First-principles data

Task: estimate the r2SCAN on HSE06 geometries result for N on O's site next to Zn on Al's site in alpha-Al2O3 (space group R-3c) (charge -1, spin 1/2, about C1 symmetry, nucleus: O with 3 Al at 1.82 to 1.92 Å and 1 Zn at 1.96 Å, 2.9 Å from the atom with the most spin).
Answer: ¹⁷O nuclear quadrupole coupling e²Qq/h 2.28 MHz and atomic spin population (Voronoi partitioning) 0.029 electrons

Q: What does r2SCAN on HSE06 geometries give for Ta on Hf's site next to Zr on Hf's site in HfO2 (space group Pca21) (charge -1, spin 1, about C1 symmetry, nucleus: O with 2 Hf at 2.08 to 2.09 Å and 1 Ta at 2.12 Å, 2.12 Å from the atom with the most spin) (remark: the electron may be partly the host's own)?
A: The ¹⁷O nuclear quadrupole coupling e²Qq/h is 1.97 MHz and the atomic spin population (Voronoi partitioning) is 0.064 electrons.